Computed values

| Compound | Symmetry | System | Theory | Remark | Result |
|---|---|---|---|---|---|
| YSc₂Te₄ (yttrium scandium telluride) | C2/m | - | SevenNet-l3i5 (machine-learned potential) | - | enthalpy of formation -1.34 eV atom⁻¹ |
| La₈Bi₂Sb₃AsTe₂ | P1̄ | - | PET-OMat-S (machine-learned potential) | - | Hill shear modulus 27.30 GPa; VRH-averaged elastic modulus E 69.71 GPa; maximum zone-centre phonon frequency ω_max of the modelled cell 138.2 cm^-1; mixing enthalpy with respect to P1̄ La₄BiAs₂Te and P1̄ La₄BiSb₂Te -1.028 meV per atom; Voigt-Reuss-Hill Poisson ratio ν_VRH 0.277; v_L (polycrystal) 3.642 km s⁻¹ |
| CrN | I4/mmm | Mn substituting for Cr, 1 in 16 | TASK | doubtful: the moment doesn't fit the electron count, so bands are partly filled on this k-mesh | net spin magnetisation per cell 0.724 Bohr magnetons; maximum local spin moment 3.551 Bohr magnetons |
| 2H-BaNiO₃ | - | Cr-on-Ni substitution, 1 in 6 | PBEsol+U | - | net spin magnetisation per cell 2 Bohr magnetons; maximum local spin moment 1.681 Bohr magnetons |